DFT results

formula; space group; system; functional; remark; result
Sr4TiRuO8; Cmmm; -; DFT (LDA); doubtful: it includes the strain energy of another functional's geometry; E_f -3.11 eV atom⁻¹
tetragonal CaScGa; P4/nmm, No. 129; Va_Ca^0 center, 24-atom supercell, elemental reference states; DFT-r2SCAN; -; E_f 2.68 eV
Hf2S3Se; P-3m1; sheet, 2 layers; r²SCAN+D3(BJ); -; ionization potential 6.40 eV
orthorhombic ordered Co2Si0.5Ge0.5; Pmn21, No. 31; -; DFT-r2SCAN; doubtful; E_f -0.16 eV atom⁻¹
(100) tetragonal ScZrTaO6 surface; P42nm, No. 102; film thickness 9.6 Å; r²SCAN+D3(BJ); -; specific surface energy 1.49 J m⁻²
InAl3P4; Cm; -; GW (G0W0 from PBEsol); -; computed band-gap energy 2.23 eV
orthorhombic CaLa2Cu4Si4; Immm, No. 71; -; DFT-r2SCAN; -; "a-axis length 4.133 Å; unit-cell parameter b 4.243 Å; unit cell dimension c 23.88 Å"
hexagonal VNbO4; P-6m2, No. 187; Nb_V^0 center, 24-atom supercell, elemental reference states; DFT (LDA); doubtful: it includes the strain energy of another functional's geometry; E_f -1.35 eV
hexagonal Zr5InPb3; P63/mcm, No. 193; Sn_In center, substituted fraction x = 1/4; DFT (LDA); -; DOS near EF (about ±0.4 eV) 0.684 states/eV per atom
orthorhombic FeSc2Si2; Immm, No. 71; -; DFT-HSE06; -; DOS near EF (about ±0.4 eV) 0.311 states/eV per atom
scheelite HfGeO4; -; Ir_Ge center, 12.5% Ir-doped; DFT-r2SCAN; -; "cell spin magnetic moment 1 Bohr magnetons; largest atomic spin magnetic moment 0.519 Bohr magnetons"
tetragonal Ba2Nb5O9; P4/mmm, No. 123; Cl_O center (site 1 of 4), substituted fraction x = 1/18; DFT-PBEsol; -; DOS near EF (about ±0.4 eV) 0.272 states/eV per atom